Calculations on the (010) surface of α-ScHO2 in Pnma (4.9 Å film) with DFT-LDA (remark: doubtful: it includes the strain energy of another functional's geometry) yield a surface energy per unit area of 1.72 J/m2.

Calculations on CsCl-type RuAl with LDA (VWN) yield an electronic DOS in a window of about ±0.4 eV centered on the Fermi energy of 0.733 states/eV per atom.

With rev-vdW-DF2, we obtain for a neutral vacancy on the Cr sublattice (VCr) (site 1 of 2) in Cl3 Cr1 in P3212 (24-atom cell) an average outward breathing displacement of the defect's nearest neighbours of 0.077 angstrom and a largest displacement of a host atom of 0.160 angstrom.

Calculations on ordered Ga0.5Al0.5As0.5Sb0.5 in R3m with DFT (PBE) yield a cell parameter a of 4.246 angstrom and a length of lattice vector c of 20.77 angstrom.

Calculations on the (010) surface of W3GeSi5 in Fmm2 (20.7 Å film) with DFT (PBE) yield an electronic DOS in a window of about ±0.2 eV centered on the Fermi energy of 0.387 states/eV per atom.

Calculations on S4 Ti3 in P63/m with PET-MAD-S 1.6 (machine-learned potential) yield a mean atomic volume of 18.8 Å^3/atom.

With DFT (PBE), we obtain for hcp Zn a bulk resistivity × MFP, c direction of 8.598 10⁻¹⁶ Ω m².

Calculations on a (10-10)-oriented Co2 Fe1 Si6 surface in P-3m1 (6.5 Å film) with PET-OMat-S (machine-learned potential) yield a surface energy per unit area of 1.68 J/m2.

With vdW-DF-C09, we obtain for a neutral Se vacancy (site 3 of 3) in La3CuGeSe7 in P63 (24-atom cell, from the pure elements) (remark: doubtful: it includes the strain energy of another functional's geometry) an energy of formation of 1.73 eV.

With PBE+D3, we obtain for a sheet of Ga2TeSe in P63mc (1 layer) a mh* (harmonic average over directions) of 0.191 m0.

With DFT-LDA, we obtain for a (100)-oriented Cs2 S3 surface in Cmc21 (7.6 Å film) an ionisation energy of 4.26 eV.

With MS2, we obtain for a (11-20)-oriented Al1 B1 N1 P1 surface in P3m1 (11.1 Å film) an EA of 3.25 eV.

Calculations on ordered Cd0.75Zn0.25Te0.5Se0.5 in Amm2 with DFT (PBEsol) yield a mh* (harmonic average over directions) of 0.124 m0 and an energy of mixing ΔE_mix (reference states: Cd3ZnTe4 and Cd3ZnSe4, both in space group Amm2) of 16.21 meV atom⁻¹.

With DFT (PBEsol), we obtain for ordered InAl0.5Ga0.5O3 in Cm a computed band-gap energy of 1.73 eV.

With DFT (PBE), we obtain for a Cu substitutional on Pd (CuPd) in Pb2 Pd1 in I4/mcm (1 in 8) an electronic DOS in a window of about ±0.4 eV centered on the Fermi energy of 0.465 states/eV per atom.

With DFT (r2SCAN), we obtain for a (100)-oriented Ir1 Si2 Ti1 surface in Pmn21 (7.9 Å film) a work function Φ of 4.76 eV.

With DFT (PBEsol), we obtain for the (010) surface of InGaSb2 in Cm (5.7 Å film) a surface energy per unit area of 0.28 J/m2.

With DFT (PBEsol), we obtain for a sheet of Hf2ZrSeS5 a ΔE_mix vs. isostructural 2D Hf2ZrSe6 and 2D Hf2ZrS6 of 1.297 meV atom⁻¹.

With r2SCAN+rVV10, we obtain for Nb1 S2 Se2 W1 in Pm an electronic DOS in a window of about ±0.2 eV centered on the Fermi energy of 0.370 states/eV per atom.

Calculations on a Ta substitutional on Ti (TaTi) in ordered Hf0.5Ti0.5O2 in I-4m2 (1 in 5) with DFT (PBE) yield an energy of substitution of 0.63 eV.

With DFT-LDA, we obtain for Cr1 Li3 O4 in Pmn21 a largest local spin magnetic moment μ_spin of 0.728 μB.

With DFT (PBE), we obtain for a Cd substitutional on Na (CdNa) in Na1 O4 Pd3 in Pm-3n (1 in 4) a cell parameter a of 5.754 angstrom, a mean dopant–neighbour distance over the 8 closest atoms of 2.444 angstrom and a per-atom volume change ΔV/V0 of 1.396 %.

With DFT (PBEsol), we obtain for a (100)-oriented In5 N2 P3 surface in Imm2 (3.9 Å film) a surface energy per unit area of 0.61 J/m2.

Calculations on As1 Ca4 Sb1 Se1 in P3m1 with DFT-LDA (remark: doubtful: it includes the strain energy of another functional's geometry) yield an energy of mixing ΔE_mix (reference states: Ca4Sb2Se and Ca4As2Se, both in space group P-6m2) of 0.918 meV atom⁻¹.